First-principles data

According to r²SCAN+D3(BJ), Bi1 Ga3 S2 Te4 [R3m, no. 160] has an average volume per atom of 26.1 Å3/atom.

At the hybrid DFT (HSE06) level, Ca1 Ga1 Ti1 [P4/nmm, no. 129] shows a density of states within about 0.2 eV of the Fermi energy of 0.367 states/eV per atom, a Voigt–Reuss–Hill shear modulus of 30.76 GPa, a Young's modulus (Voigt–Reuss–Hill average) of 77.18 GPa, an elastic stiffness constant C$_{11}$ of 120.6 GPa, an elastic stiffness constant C$_{12}$ of 7.84 GPa and an elastic stiffness constant C$_{13}$ of 36.96 GPa.

At the DFT-PBEsol level, S1 W1 [P-6m2, no. 187] shows an elastic stiffness constant C$_{13}$ of 229.0 GPa, an elastic stiffness constant C$_{33}$ of 337.3 GPa, an elastic stiffness constant C$_{44}$ of 79.00 GPa, a VRH Poisson's ratio of 0.359, a v$_L$ (polycrystal) of 5.173 km s⁻¹ and a polycrystalline transverse sound velocity of 2.425 km s⁻¹.

At the DFT (r2SCAN) level, Ga1 O1 Sc2 Zr1 [P4/mmm, no. 123] shows a density of states within about 0.2 eV of the Fermi energy of 0.678 states/eV per atom, a free-carrier plasma energy averaged over all directions of 3.736 eV, an ω$_p$ (basal plane) of 3.720 eV, a c-axis Drude plasma frequency of 3.767 eV, a (ρλ)_avg over directions of 13.45 10⁻¹⁶ Ω m² and a basal-plane resistivity scaling figure of merit (ρ$_{0λ}$) of 12.56 10⁻¹⁶ Ω m².

At the DFT-PBEsol level, Cs1 P2 Rb1 Zn2 [P-3m1, no. 164] (remark: doubtful) shows a static dielectric constant ε$_0$ of 13.2.

At the DFT-PBEsol level, Br4 I1 In4 Tl1 [Imm2, no. 44] shows an average volume per atom of 35.5 Å3/atom.

According to SevenNet-l3i5 (machine-learned potential), Ga1 In1 O8 V2 [C2/m, no. 12] has a Voigt–Reuss–Hill shear modulus of 40.60 GPa, a Young's modulus (Voigt–Reuss–Hill average) of 104.3 GPa, a VRH Poisson's ratio of 0.285, a v$_L$ (polycrystal) of 5.577 km s⁻¹, a polycrystalline transverse sound velocity of 3.060 km s⁻¹ and a Debye temperature Θ$_D$ from the average sound velocity of 429.5 K.

At the DFT-PBEsol level, Co1 Fe2 Si1 [F-43m, no. 216] (on the lattice of Fe2CoGe) shows a min. optical phonon freq. at Γ (imag. as negative) of 236.8 cm^-1.

At the DFT-PBEsol level, H6 Hf1 Mn1 [R-3m, no. 166] shows a v$_L$ (polycrystal) of 4.549 km s⁻¹, a polycrystalline transverse sound velocity of 1.800 km s⁻¹ and a Debye temperature Θ$_D$ from the average sound velocity of 328.1 K.

At the DFT (r2SCAN) level, BaPdGe3 [I4mm] (-3% uniaxial strain along [110]) shows a min. optical phonon freq. at Γ (imag. as negative) of 97.27 cm^-1.

According to DFT-PBEsol, Al3 As4 N2 Sb3 [P3m1, no. 156] has an average volume per atom of 22.1 Å3/atom.

According to DFT (LDA), TaNb3Co4Ge4 [P-43m] has a bulk modulus of 212 GPa.

At the DFT (r2SCAN) level, As1 In6 P4 Sb1 [Cm, no. 8] (+1.5% biaxial strain in the (010) plane) shows a longest Sb–neighbour distance in the first coordination sphere of 2.800 Å and a strain along the (010) plane normal of -0.969 %.

At the MACE-MPA-0 (machine-learned potential) level, Ge1 Pb1 Te4 [I422, no. 97] (+0.5% biaxial strain in the (001) plane) shows an average volume per atom of 31.4 Å3/atom.

According to PET-OMAD-S (machine-learned potential), Ag3In [P-6m2] (remark: without LO-TO splitting) has an ω$_{max}$(Γ) of 167 cm^-1.

According to Hartree-Fock, Cs2 F6 Li1 Mo1 [Fm-3m, no. 225] has a maximum site-projected spin moment of 2.165 Bohr magnetons.

At the hybrid DFT (HSE06) level, Ga4Al2P3As3 [P-4m2] (remark: doubtful: it includes the strain energy of another functional's geometry) shows a formation energy per atom of -0.55 eV per atom.

According to vdW-DF, Al3 Ga3 Ni2 Ru4 [I4/mmm, no. 139] (remark: doubtful: it includes the strain energy of another functional's geometry) has a formation energy per atom of -0.38 eV per atom.

At the DFT-PBEsol level, Ga1 In3 Se3 Te1 [Pm, no. 6] (remark: doubtful: it relaxed to a cell whose proportions differ from the given one's by over 8%) shows a bulk modulus of 34 GPa.

According to DFT (r2SCAN), Al1 As1 Ga3 N3 [P3m1, no. 156] (remark: without LO-TO splitting) has an ω$_{max}$(Γ) of 725 cm^-1.

At the hybrid DFT (HSE06) level, As4 Co4 S3 Se1 [R3, no. 146] shows a density of 6.750 g/cm3, a ⟨d$_{NN}$⟩ of 2.295 Å, an a of 7.922 Å, a c-axis lattice parameter of 9.650 Å and an average bond length from As to its 4 closest atoms of 2.340 Å.

According to rMS-RPBEl, Ir3Cu [Pmmm] has a density of states within about 0.2 eV of the Fermi energy of 0.892 states/eV per atom and a mean Fermi velocity ⟨v$_F$⟩ of 4.034 10⁵ m/s.

According to DFT-PBEsol, In1 Pt7 [Fm-3m, no. 225] has an intrinsic resistivity at 300 K of 13.6 μΩ-cm.

At the rVV10 level, Pt1 S1 Se3 Ti1 [Pm, no. 6] (+1.5% biaxial strain in the (100) plane) shows an average volume per atom of 21.9 Å3/atom.

At the SevenNet-l3i5 (machine-learned potential) level, D022 WNi$_3$ shows an elastic stiffness constant C$_{44}$ of 121.2 GPa, a VRH Poisson's ratio of 0.365, a v$_L$ (polycrystal) of 5.349 km s⁻¹, a polycrystalline transverse sound velocity of 2.470 km s⁻¹ and a Debye temperature Θ$_D$ from the average sound velocity of 361.9 K.

At the DFT (r2SCAN) level, β-WB (+2.4% uniaxial strain along [010]) shows a density of states within about 0.2 eV of the Fermi energy of 0.392 states/eV per atom, a mean Fermi velocity ⟨v$_F$⟩ of 6.916 10⁵ m/s, a strain-induced change in total energy of 6.180 meV per atom and a uniaxial normal stress (compression negative) of 7.758 GPa.

According to DFT (r2SCAN), Pb1 Si1 Sn1 [Imm2, no. 44] (on the lattice of SnGeSi) has a ⟨d$_{NN}$⟩ of 2.496 Å and a ⟨d$_{NN}$⟩ (Pb site, 4-fold coordination) of 2.640 Å.

According to DFT-PBEsol, O4 Sn1 Zr1 [Pc, no. 7] has a calculated minimum vertical band gap of 3.097 eV.

According to DFT-PBEsol, CdZn3S4 [P-4m2] has a min. optical phonon freq. at Γ (imag. as negative) of 55.33 cm^-1, a κ$_l$,avg (300 K) of 13.46 W/mK, a phonon thermal conductivity κ$_{ph}$ in the plane normal to c at room temperature of 14.82 W/mK and an average lattice thermal conductivity of the isotopically pure crystal at room temperature of 14.44 W/mK.

According to hybrid DFT (HSE06), Ba2 Cu2 S1 Te2 [C2/m, no. 12] has a calculated band gap E$_g$ of 1.69 eV.

At the DFT-PBEsol level, LiAgSc2S4 [I-4] shows a min. optical phonon freq. at Γ (imag. as negative) of 48.44 cm^-1, an average ε$_∞$ of 5.873, a long-wavelength index of refraction (isotropic average) of 2.424 and an optical birefringence (extraordinary minus ordinary) of -0.003.

At the rev-vdW-DF2 level, Ag1 Au1 Pd1 Y1 [I-4m2, no. 119] shows a density of states within about 0.2 eV of the Fermi energy of 0.493 states/eV per atom and a mean Fermi velocity ⟨v$_F$⟩ of 4.660 10⁵ m/s.